DFT results

O/Pt(111) with 7.5 O atoms nm⁻² adsorbed on the originally clean surface, 0.80 nm² supercell; r²SCAN+rVV10 (remark: a rebuilt layer, which a real surface needn't reach; from a provisional projection; r2SCAN+rVV10's magnetism here may be an artefact); ICOHP(O-Pt), mean for added O bonded to 3 Pt -3.43 eV; average covalent bond order ICOBI between O and Pt for newly added O bonded to 3 Pt 0.44